We ran HSE06 on a nanosheet of InSbSe2Te (constrained to the BiSbSe2Te lattice) (remark: doubtful) and found that its ionization potential is 6.08 eV.

We ran HSE06@PBE on a nanosheet of Bi3SbTe6 and found that its ionization potential is 5.42 eV.

We ran PBE on a nanosheet of ScSbSeTe2 (remark: doubtful) and found that its ionization potential is 4.38 eV.

When a sheet of VReTe4 is calculated with LDA, the ionization potential is 4.94 eV.

When a nanosheet of GeSe is calculated with HSE06@PBE, the ionization potential is 4.40 eV.

We ran PBE+SOC on a sheet of Zr2Se3S3 (remark: doubtful) and found that its ionization potential is 5.71 eV.

We ran SCAN on a sheet of TiSn2S6 and found that its ionization potential is 6.71 eV.

When a sheet of SnGeS2Se2 is calculated with r2SCAN (remark: doubtful), the ionization potential is 6.49 eV.